DFT results

With r2SCAN+rVV10, we obtain for GaMe3 adsorbed on Si(111), with one H on each top Si atom (coverage 0.87 per nm², intact) a closest bonding distance of adsorbate Ga to surface H of 2.17 Å.

Calculations on GaEt3 adsorbed on Si0.5Ge0.5(100)-(2×1), with one H on each dimer atom (coverage 0.82 per nm², intact) with r2SCAN+rVV10 (remark: one random arrangement of the alloy) yield a closest bonding distance of adsorbate Ga to surface H of 2.04 Å and a largest Δr(Ga–C) upon adsorption of 0.016 Å.